Calculated properties

Within DFT (PBEsol), AlYN₂ (R3̄m) is found to have an a-axis lattice constant of 3.195 Å, a lattice constant c of 15.30 Å, a mass per unit volume of 5.300 g/cc, a mean nearest-neighbor separation of 2.201 Å and a separation of the closest pair of atoms of 2.156 Å.

Within DFT (PBE), a (110)-oriented TiN surface (slab thickness = 9.0 Å) is found to have a density of states N(E) averaged over approximately EF ± 0.2 eV of 0.407 states/eV per atom.

Within DFT-LDA, NbTaY₂O₈ (C2) is found to have a calculated widest gap in the density of states around EF of 3.530 eV and a calculated occupied-unoccupied gap of 3.530 eV.

A neutral vanadium-site vacancy (v(V)) in VTiGe₂Si₂ (F222) (36-atom cell, μi = μi(pure element)) was studied in PET-OMat-S (machine-learned potential), where its E_form equals 2.8 eV.